Computed values

r²SCAN+rVV10 run on rock-salt MgO with 1 Ba for Mg in 16 formula units, stress-free, space group Im-3m (remark: not checked against measurements) finished: share of O in the valence band edge = 0.85, share of Ba in the valence band edge = 0.11, share of Mg in the conduction band edge = 0.51, share of O in the conduction band edge = 0.48
ωB97M-V//r²SCAN+rVV10 run on methyl-terminated amorphous SiO₂ with residual OH (2.8 Si-CH₃ and 1.4 OH per nm²), a model of SiOCH, p-toluidine adsorbed, 1.45 nm² supercell (remark: not checked against measurements; one patch of a glass that a learned potential made; the slab may have a lower form) finished: molecular adsorption energy (negative if bound) = -1.10 eV